DFT results

Calculations on orthorhombic Sn$_2$SiGeO$_8$ (Immm) with PBEsol0 yield a theoretical largest gap near E$_F$ of 3.579 eV and a theoretical E$_{LUMO}$ − E$_{HOMO}$ of 3.579 eV.